Computed values

Calculations on BiLaRb$_2$Te$_2$S$_2$ (space group #10) with vdW-DF3-opt1 (remark: doubtful: the cell and its end members may not have kept one structure) yield a ΔE$_{mix}$ vs. P2/m Rb$_2$LaBiTe$_4$ and P2/m Rb$_2$LaBiS$_4$ of 40.76 meV/atom.